When gaseous HfFCl3 (name: trichlorofluorohafnium) is calculated with G0W0@ωB97X-D3(BJ)//ωB97X-D3(BJ) (remark: not checked against measurements), the binding energy of occupied level 1 (counted from the highest, with levels of like energy grouped) is 12.2 eV, the binding energy of occupied level 2 (counted from the highest, with levels of like energy grouped) is 12.5 eV, the binding energy of occupied level 3 (counted from the highest, with levels of like energy grouped) is 13.1 eV, the binding energy of occupied level 4 (counted from the highest, with levels of like energy grouped) is 13.6 eV, the binding energy of occupied level 5 (counted from the highest, with levels of like energy grouped) is 14.2 eV and the binding energy of occupied level 6 (counted from the highest, with levels of like energy grouped) is 15.8 eV.

We ran G0W0@ωB97X-D3(BJ)//ωB97X-D3(BJ) on gaseous MnI(CO)2 (name: dicarbonyliodomanganese) (remark: not checked against measurements) and found that its binding energy of occupied level 1 (counted from the highest, with levels of like energy grouped) is 7.1 eV, its binding energy of occupied level 2 (counted from the highest, with levels of like energy grouped) is 8.4 eV, its binding energy of occupied level 3 (counted from the highest, with levels of like energy grouped) is 9.0 eV, its binding energy of occupied level 4 (counted from the highest, with levels of like energy grouped) is 9.1 eV, its binding energy of occupied level 5 (counted from the highest, with levels of like energy grouped) is 9.4 eV and its binding energy of occupied level 6 (counted from the highest, with levels of like energy grouped) is 10.1 eV.

When gaseous Zr(MeCp)2(OMe) (name: methoxobis(methylcyclopentadienyl)zirconium) is calculated with G0W0@ωB97X-D3(BJ)//ωB97X-D3(BJ) (remark: not checked against measurements), the binding energy of occupied level 1 (counted from the highest, with levels of like energy grouped) is 5.5 eV, the binding energy of occupied level 2 (counted from the highest, with levels of like energy grouped) is 7.9 eV, the binding energy of occupied level 3 (counted from the highest, with levels of like energy grouped) is 8.5 eV, the binding energy of occupied level 4 (counted from the highest, with levels of like energy grouped) is 8.8 eV, the binding energy of occupied level 5 (counted from the highest, with levels of like energy grouped) is 9.0 eV and the binding energy of occupied level 6 (counted from the highest, with levels of like energy grouped) is 9.9 eV.

When gaseous GeH2(NH3) (name: amminedihydridogermanium) is calculated with G0W0@ωB97X-D3(BJ)//ωB97X-D3(BJ), the binding energy of occupied level 1 (counted from the highest, with levels of like energy grouped) is 7.9 eV, the binding energy of occupied level 2 (counted from the highest, with levels of like energy grouped) is 10.4 eV, the binding energy of occupied level 3 (counted from the highest, with levels of like energy grouped) is 12.7 eV, the binding energy of occupied level 4 (counted from the highest, with levels of like energy grouped) is 16.8 eV and the binding energy of occupied level 5 (counted from the highest, with levels of like energy grouped) is 18.5 eV.

We ran G0W0@ωB97X-D3(BJ)//ωB97X-D3(BJ) on gaseous LaEt3 (name: triethyllanthanum) (remark: not checked against measurements) and found that its binding energy of occupied level 1 (counted from the highest, with levels of like energy grouped) is 7.5 eV, its binding energy of occupied level 2 (counted from the highest, with levels of like energy grouped) is 7.8 eV, its binding energy of occupied level 3 (counted from the highest, with levels of like energy grouped) is 12.0 eV, its binding energy of occupied level 4 (counted from the highest, with levels of like energy grouped) is 12.7 eV, its binding energy of occupied level 5 (counted from the highest, with levels of like energy grouped) is 14.2 eV and its binding energy of occupied level 6 (counted from the highest, with levels of like energy grouped) is 15.0 eV.

We ran G0W0@ωB97X-D3(BJ)//ωB97X-D3(BJ) on gaseous AlH2(SiMe3) (name: dihydrido(trimethylsilyl)aluminium) and found that its binding energy of occupied level 1 (counted from the highest, with levels of like energy grouped) is 9.1 eV.

We ran G0W0@ωB97X-D3(BJ)//ωB97X-D3(BJ) on gaseous Sb(vinyl)2 (name: divinylantimony) (remark: not checked against measurements) and found that its binding energy of occupied level 1 (counted from the highest, with levels of like energy grouped) is 7.3 eV, its binding energy of occupied level 2 (counted from the highest, with levels of like energy grouped) is 9.4 eV, its binding energy of occupied level 3 (counted from the highest, with levels of like energy grouped) is 9.6 eV, its binding energy of occupied level 4 (counted from the highest, with levels of like energy grouped) is 10.1 eV, its binding energy of occupied level 5 (counted from the highest, with levels of like energy grouped) is 10.5 eV and its binding energy of occupied level 6 (counted from the highest, with levels of like energy grouped) is 10.6 eV.

We ran G0W0@ωB97X-D3(BJ)//ωB97X-D3(BJ) on gaseous SnF3(NH2) (name: amidotrifluorotin) and found that its binding energy of occupied level 1 (counted from the highest, with levels of like energy grouped) is 11.8 eV.